Calculated properties

* aqueous cleavage of the Ge-N bond of Ge(OH)3-NHGeH3 (a cluster model of germanium oxynitride) by F⁻, 3 further explicit waters, etchant at 1 mol/L, associative path: LC-ωPBE-D3(BJ)/SMD//B3LYP-D4 (remark: this method missed its lab check) Gibbs energy of the reactant complex relative to the separated reactants (25 °C) 27.8 kJ/mol, Gibbs energy of the first transition state relative to the separated reactants (Ge-F forms, 25 °C) 39.6 kJ/mol, Gibbs energy of the first intermediate relative to the separated reactants (adduct, 25 °C) 27.1 kJ/mol, Gibbs energy of the second transition state relative to the separated reactants (H transfer, 25 °C) 54.8 kJ/mol, Gibbs energy of the second intermediate relative to the separated reactants (adduct, 25 °C) 50.4 kJ/mol, Gibbs energy of the third intermediate relative to the separated reactants (adduct, 25 °C) 39.2 kJ/mol
* Ge-Ge bond oxidation by aqueous H2O2 in wet etching of germanium (modeled as a Ge(OH)3-GeH3 cluster), 3 further explicit waters, etchant at 1 mol/L, multistep oxidation: PBE0-D3(BJ)/SMD//B3LYP-D4 (remark: this method missed its lab check) Gibbs energy of the reactant complex relative to the separated reactants (25 °C) 16.7 kJ/mol, Gibbs energy of the intermediate relative to the separated reactants (adduct, 25 °C) 80.0 kJ/mol, Gibbs energy of the second transition state relative to the separated reactants (Ge-O forms, Ge-Ge breaks and O-O breaks, 25 °C) 110.0 kJ/mol, Gibbs energy of the product complex relative to the separated reactants (25 °C) -337.2 kJ/mol
* silicon oxidation by aqueous HOCl in the cluster approximation (Si-Si bond of Si(SiH3)2(OH)-SiH3), 3 further explicit waters, etchant at 1 mol/L, one-step oxidation: r2SCAN-D4/SMD//B3LYP-D4 (remark: this method missed its lab check) Gibbs energy of the reactant complex relative to the separated reactants (25 °C) 20.8 kJ/mol, Gibbs energy of the transition state relative to the separated reactants (2 Si-O bonds form, Si-Si breaks, O-Cl breaks and 2 H transfers, 25 °C) 52.7 kJ/mol, Gibbs energy of the product complex relative to the separated reactants (25 °C) -433.0 kJ/mol
* the aqueous cleavage of the Si-O bond of Si(CH3)3-OSiH3 (a cluster model of a low-k organosilicate) by H3PO4, 3 further explicit waters, etchant at 1 mol/L, direct path with no adduct: ωB97M-V/SMD//B3LYP-D4 (remark: this method missed its lab check) Gibbs energy of the reactant complex relative to the separated reactants (25 °C) 26.8 kJ/mol, Gibbs energy of the transition state relative to the separated reactants (Si-O forms, Si-O breaks and 3 H transfers, 25 °C) 104.7 kJ/mol, Gibbs energy of the product complex relative to the separated reactants (25 °C) 13.9 kJ/mol
* HCl-induced Ti–N bond rupture in the oxidized titanium nitride surface model Ti(OH)3-NH2 under aqueous conditions, 3 further explicit waters, etchant at 1 mol/L, its parts already together, a path on which the metal first binds the new group: LC-ωPBE-D3(BJ)/SMD//B3LYP-D4 (remark: this method missed its lab check; includes the metal's uptake of water; the metal may hold too few waters) Gibbs energy of the reactant complex relative to the separated reactants (25 °C) -52.1 kJ/mol, Gibbs energy of the first transition state relative to the separated reactants (Ti-Cl forms, 25 °C) 69.2 kJ/mol, Gibbs energy of the first intermediate relative to the separated reactants (with the bond whole and a new group other than water on the metal, 25 °C) 48.7 kJ/mol, Gibbs energy of the second transition state relative to the separated reactants (2 H transfers, 25 °C) 57.3 kJ/mol, Gibbs energy of the second intermediate relative to the separated reactants (with the bond whole and a new group other than water on the metal, 25 °C) -44.3 kJ/mol, Gibbs energy of the third transition state relative to the separated reactants (Ti-N breaks, 25 °C) -6.0 kJ/mol
* the aqueous cleavage of the Si-O bond of Si(OH)2F-OSiH3 (a cluster model of SiO2) by HF2⁻, 3 further explicit waters, etchant at 1 mol/L, associative path: ωB97M-V/SMD//B3LYP-D4 (remark: this method missed its lab check) Gibbs energy of the reactant complex relative to the separated reactants (25 °C) 9.0 kJ/mol, Gibbs energy of the first transition state relative to the separated reactants (Si-F forms, 25 °C) 25.9 kJ/mol, Gibbs energy of the intermediate relative to the separated reactants (adduct, 25 °C) 3.1 kJ/mol, Gibbs energy of the second transition state relative to the separated reactants (Si-O breaks and H transfer, 25 °C) 36.9 kJ/mol, Gibbs energy of the product complex relative to the separated reactants (25 °C) 9.8 kJ/mol
* water attack on B(OH)F–OSi(OH)3 with B–O bond rupture in the aqueous phase (molecular model of borosilicate glass), 3 further explicit waters, in pure water, associative path: ωB97M-V/C-PCM//B3LYP-D4 (remark: this method missed its lab check) Gibbs energy of the reactant complex relative to the separated reactants (25 °C) 9.6 kJ/mol, Gibbs energy of the first transition state relative to the separated reactants (B-O forms, 25 °C) 21.5 kJ/mol, Gibbs energy of the first intermediate relative to the separated reactants (adduct, 25 °C) 6.4 kJ/mol, Gibbs energy of the second intermediate relative to the separated reactants (adduct, 25 °C) 22.0 kJ/mol, Gibbs energy of the third intermediate relative to the separated reactants (adduct, 25 °C) 24.3 kJ/mol, Gibbs energy of the fourth transition state relative to the separated reactants (B-O breaks, 25 °C) 30.1 kJ/mol
* Ga–As hydrolysis (cluster: Ga(OH)2(H2O)-AsH2, model for: GaAs, reagent and solvent: water), 1 further explicit water, in pure water, hydrolysis: PBE0-D3(BJ)/SMD//B3LYP-D4 (remark: this method missed its lab check; includes the metal's uptake of water; the metal may hold too few waters) Gibbs energy of the reactant complex relative to the separated reactants (25 °C) -1.6 kJ/mol, Gibbs energy of the first transition state relative to the separated reactants (3 H transfers, 25 °C) 65.1 kJ/mol, Gibbs energy of the intermediate relative to the separated reactants (with the bond whole and no new group other than water on the metal, 25 °C) 29.5 kJ/mol, Gibbs energy of the second transition state relative to the separated reactants (Ga-O forms and Ga-As breaks, 25 °C) 66.3 kJ/mol, Gibbs energy of the product complex relative to the separated reactants (25 °C) 20.3 kJ/mol
* the aqueous cleavage of the Si-O bond of Si(OH)3-OSiH3 (a cluster model of SiO2) by water, 1 further explicit water, in pure water, associative path: ωB97M-V/SMD//B3LYP-D4 (remark: this method missed its lab check) Gibbs energy of the reactant complex relative to the separated reactants (25 °C) 14.4 kJ/mol, Gibbs energy of the first transition state relative to the separated reactants (Si-O forms, 25 °C) 98.6 kJ/mol, Gibbs energy of the intermediate relative to the separated reactants (adduct, 25 °C) 90.8 kJ/mol, Gibbs energy of the second transition state relative to the separated reactants (Si-O breaks and 2 H transfers, 25 °C) 112.5 kJ/mol, Gibbs energy of the product complex relative to the separated reactants (25 °C) 30.4 kJ/mol
* F⁻-induced Si–O bond scission in Si(CH3)3–OSiH3 (low-k SiCOH cluster model) in aqueous solution, 3 further explicit waters, etchant at 1 mol/L, associative path: PBE0-D3(BJ)/SMD//B3LYP-D4 (remark: this method missed its lab check) Gibbs energy of the reactant complex relative to the separated reactants (25 °C) 35.7 kJ/mol, Gibbs energy of the first transition state relative to the separated reactants (Si-F forms, 25 °C) 95.9 kJ/mol, Gibbs energy of the intermediate relative to the separated reactants (adduct, 25 °C) 86.0 kJ/mol, Gibbs energy of the second transition state relative to the separated reactants (Si-O breaks, 25 °C) 90.6 kJ/mol, Gibbs energy of the product complex relative to the separated reactants (25 °C) 54.5 kJ/mol
* the aqueous cleavage of the Si-C bond of Si(OH)3-C≡CH (a cluster model of a low-k film, as made or after a plasma) by F⁻, 3 further explicit waters, etchant at 1 mol/L, associative path: PBE0-D3(BJ)/SMD//B3LYP-D4 (remark: this method missed its lab check) Gibbs energy of the reactant complex relative to the separated reactants (25 °C) 3.7 kJ/mol, Gibbs energy of the first transition state relative to the separated reactants (Si-F forms, 25 °C) 36.5 kJ/mol, Gibbs energy of the first intermediate relative to the separated reactants (adduct, 25 °C) 17.6 kJ/mol, Gibbs energy of the second transition state relative to the separated reactants (Si-C breaks, 25 °C) 53.3 kJ/mol, Gibbs energy of the second intermediate relative to the separated reactants (with the bond broken and a new group on the center, 25 °C) 21.3 kJ/mol, Gibbs energy of the third transition state relative to the separated reactants (2 H transfers, 25 °C) 30.7 kJ/mol
* the aqueous cleavage of the In-P bond of In(OH)2(H2O)-PH2 (a cluster model of InP) by water, no further explicit waters, etchant at 1 mol/L, hydrolysis: PBE0-D3(BJ)/SMD//B3LYP-D4 (remark: this method missed its lab check; includes the metal's uptake of water; the metal may hold too few waters) Gibbs energy of the reactant complex relative to the separated reactants (25 °C) 0.0 kJ/mol, Gibbs energy of the transition state relative to the separated reactants (In-O forms, In-P breaks and H transfer, 25 °C) 125.7 kJ/mol, Gibbs energy of the product complex relative to the separated reactants (25 °C) 53.1 kJ/mol